When the reaction RuOF4* → RuOF3* + F* on Ru(0001) precovered with 13.8 Al per nm² (1.02 nm² cell) is calculated with harmonic transition-state theory on rev-vdW-DF2 (remark: this method missed its lab check on clean surfaces' barriers; an adsorbed state may be short-lived; it may split as it lands; may be too fast, as any rise to the separated fragments isn't counted; further bonds break past the saddle), the log₁₀ of the forward rate constant kf (s⁻¹) at 200 °C is 10.5, the log₁₀ of the forward rate constant kf (s⁻¹) at 300 °C is 10.9 and the log₁₀ of the forward rate constant kf (s⁻¹) at 400 °C is 11.2.